Formula  Symmetry  Theory  VRH shear modulus G [GPa]  Young's modulus E in the Hill approximation [GPa]  Highest Γ-point phonon frequency of the simulation cell [1/cm]  VRH Poisson's ratio  vL (polycrystal) [km/s]  Shear sound speed (polycrystalline) [km/s]
Al2InS2Se2  Cm, #8  PET-OMat-S (machine-learned potential)  29.46  72.72  326.8  0.234  4.399  2.592